Calculated properties

amorphous Al2O3, Be on Al's site, mean over sites by HSE06 hybrid DFT (remark: this method failed its lab check; a learned potential made the glass; the carrier often lies away from the defect) → (0/1−) CTL above the VBM 0.94 eV, (0/1−) CTL below the CBM 4.52 eV
amorphous Ta2O5, interstitial C, mean over sites by r2SCAN meta-GGA (remark: the same calculation in HSE06 failed its lab check; a learned potential made the glass) → (1−/3−) CTL above the VBM 3.20 eV, (2−/4−) CTL above the VBM 3.07 eV, (2+/1−) CTL above the VBM 3.02 eV, (1+/2−) CTL above the VBM 2.97 eV, (1−/4−) CTL above the VBM 3.05 eV, (2+/2−) CTL above the VBM 3.01 eV